Simulation summary

Compound  Symmetry  System  Functional  Remark  Result
Au₅Cu₂Ni₂  Imm2  -  r²SCAN  doubtful: it includes the strain energy of another functional's geometry  Au₅Cu₄–Au₅Ni₄ mixing energy (I4/mmm endmembers as reference) 0.446 meV atom⁻¹
Co₄RhNiAl₆  Imm2  -  r²SCAN  doubtful: the average over energy may be far from the value at the Fermi level itself, and can even change the other way  density of states within about 0.4 eV of the Fermi energy 0.341 states/eV per atom
MgHg₂Te₃  Imm2  -  MACE-MPA-0 (machine-learned potential)  -  volume 36.2 Å^3/atom
SnGe₂  I4̄m2  antimony-on-germanium substitution (SbGe) (next to 4 Sn), on 1 of 20 sublattice sites  optPBE-vdW  -  density of states within about 0.4 eV of the Fermi energy 0.155 states/eV per atom
MgZr₂In  I4/mmm  -  r²SCAN  -  formation energy per atom -0.24 eV per atom
ordered CoGa₀.₇₅Al₀.₂₅ (110)  P4/mmm  d_slab = 8.0 Å  HISS  -  electron work function 4.70 eV
ordered AlZrTe₀.₅Se₀.₅  P4mm  -  r²SCAN  -  density of states within about 0.4 eV of the Fermi energy 0.640 states/eV per atom; AlZrTe–AlZrSe mixing energy (P4/nmm endmembers as reference) 13.90 meV atom⁻¹
MgCo₄Ga₃ (112̄0)  R3̄m  d_slab = 4.0 Å  HISS  -  theoretical band gap Eg 0.00 eV
W₁₃Cr₃  Amm2  -  r²SCAN  -  density of states within about 0.4 eV of the Fermi energy 0.509 states/eV per atom
BaPd₂Sb₂  -  (100)-oriented slab, thickness ≈ 7 Å, Pt substituted for the outermost Pd  HSE  doubtful  electron work function 3.80 eV
LaScPt2Ge2  P-3m1  (10-10) surface, 15.1 Å film  r²SCAN  -  mean distance to the closest neighbouring atom 2.666 Å; distance between the top and bottom atomic planes of the slab 14.00 Å; minimum interatomic distance 2.438 Å
La2Rh3ZnSi4  P-4m2  -  r²SCAN  -  lattice parameter a 4.232 Å; length of lattice vector c 9.963 Å
HfTaNb2C4  R3m  P substituting for C (next to 3 Hf and 3 Nb), 1 in 16  SevenNet-0 (machine-learned potential)  -  substitution energy E_sub 0.52 eV
Y₆PdBi₂ (101̄0)  P6̄2m  d_slab = 21.7 Å  r²SCAN+D3(BJ)-ATM  -  surface energy per unit area 0.97 J m-2
Sn₃Si₃CGe₅  Cm  neutral tin vacancy (VSn) (next to 1 C), 36-atom supercell, referenced to the pure elements  r²SCAN  -  formation energy E_f 2.52 eV
Mg2ZnGa9  P4/mmm  Al substituting for Ga (site 3 of 4), 1 in 18  HSE  -  density of states within about 0.4 eV of the Fermi energy 0.297 states/eV per atom
SrH₄O₂I₂  C2/m  neutral interstitial oxygen (Oᵢ), 27-atom supercell, referenced to the pure elements  HSE  -  formation energy E_f 0.62 eV
HfRhCuAl  F4̄3m  scandium-on-hafnium substitution (ScHf), on 1 of 8 sublattice sites  SG4  -  density of states within about 0.4 eV of the Fermi energy 0.564 states/eV per atom
Ca2N2S  C2/c  (010) surface, 7.7 Å film  r²SCAN  -  density of states within about 0.2 eV of the Fermi energy 0.491 states/eV per atom
Cu₂SiS₃ (100)  Cmc2₁  d_slab = 5.4 Å  r²SCAN  -  surface energy per unit area 0.31 J m-2
Pt₂B  P6₃/mmc  sulfur-on-boron substitution (SB), on 1 of 8 sublattice sites  r²SCAN  -  density of states within about 0.4 eV of the Fermi energy 0.413 states/eV per atom
Si5C3  I-42m  Sb substituting for Si (4-fold site), 4% Sb  r²SCAN  -  lattice parameter a 4.679 Å; length of lattice vector c 9.208 Å; average distance from the dopant site to its 4 nearest neighbors 2.396 Å; lattice volume change on a per-atom basis 1.340 %
Ge₃C₂ (110)  Imm2  d_slab = 11.4 Å  LDA  doubtful: it includes the strain energy of another functional's geometry  surface energy per unit area 2.01 J m-2
spinel Ni₂GeO₄  -  gold-on-germanium substitution (AuGe), on 1 of 4 sublattice sites  r²SCANh  doubtful  theoretical maximum gap around the Fermi energy 1.367 eV; theoretical occupied-unoccupied gap 0.000 eV; total magnetic moment per cell 13 μB; largest atomic spin magnetic moment 1.636 μB